Calculated properties

formula & space group & system & theory & p-orbital spin population in the atom's PAW sphere [electrons] \\
\hline
alpha-Al2O3 & R-3c & Be on Al's site, charge 0, spin 1/2, about C1 symmetry, nucleus: O with 3 Al at 1.87 to 2.00 Å, with the most spin & DFT-HSE06 & 0.633 \\
monoclinic HfO₂ & No. 14 & W substituting for Hf complexed with Sn substituting for Hf, charge -2, spin 1, about C1 symmetry, nucleus: O with 2 Hf at 2.05 to 2.09 Å and 1 W at 2.08 Å, 2.08 Å from the atom with the most spin & DFT-HSE06 & 0.022 \\